Simulation summary

r²SCAN gives a neutral vacant tellurium site ($\mathrm{Va_{Te}}$) in LiCa$_{2}$NTe (P4/mmm) (30 atoms per supercell) a mean outward shift of the defect site's first shell of neighbours of -0.034 Å and a largest shift of a host atom of 0.061 Å.

r²SCAN gives Ba$_{2}$LuWO$_{6}$(110) surface (Fm-3m) (11.7 Å thick) a theoretical band gap of 0.00 eV.

r2SCAN+D3(BJ) gives α-quartz GeO$_{2}$(10-11) surface (13.8 Å thick) an ionization potential of 7.87 eV.

HSE predicts that In$_{2}$Al$_{2}$N$_{3}$P(11-20) surface (P3m1) (6.8 Å thick) has a theoretical band gap of 1.51 eV.

r2SCAN+D3(BJ) predicts that ordered Sb$_{2}$Te$_{0.5}$Se$_{2.5}$ (Cm) has a theoretical band gap of 0.28 eV.

GGA-PBEsol predicts that silicon-site aluminum ($\mathrm{Al_{Si}}$) (site 4 of 4) in Nb$_{4}$IrPd$_{3}$Si$_{4}$ (Pm) (1 out of 8) has a substitution energy of 0.85 eV.

DFT-LDA gives InSn$_{2}$Te$_{3}$(11-20) surface (P-3m1) (6.6 Å thick) a work function of 4.68 eV.

GGA-PBEsol predicts that ordered Mg$_{0.75}$Cd$_{0.25}$Se$_{0.25}$Te$_{0.75}$ (Amm2) has a bulk modulus of 40 GPa.